Formula & Case & Theory & Remark & Bader charge of the reacting O atom at the transition state [e] & Bader charge of the reacting H atom at the transition state [e] & Bader charge of the reacting Ta atom at the transition state [e] & Bader charge of the reacting N atom at the transition state [e] \\
\hline
methylated amorphous SiO2 (a model of SiOCH), with 2.8 Si-CH3 and 1.4 OH per nm² & reaction O-H* + Ta(NtBu)(NMe2)3 → O-Ta(NHtBu)(NMe2)3* (Ta(NtBu)(NMe2)3 = (tert-butylimido)tris(dimethylamido)tantalum) at a full inhibitor layer of (dimethylamino)trimethylsilane (bound by SiMe3(NMe2) + H* → SiC3H9* + C2H7N; 0.7 per nm²), 1.45 nm² cell & r2SCAN+rVV10 & one patch of a glass that a learned potential made; the slab may have a lower form & -1.53 & 0.55 & 2.61 & -1.37 \\